DFT results

GGA-PBEsol gives Ag2InBSe4 [I-4] a calculated band gap of 0.46 eV. GGA-PBEsol gives Ga substituting for Fe in hcp Fe [P63/mmc] (1 in 36) (remark: doubtful: it relaxed to a cell whose proportions differ from the given one's by over 8%) a substitution energy of 0.02 eV.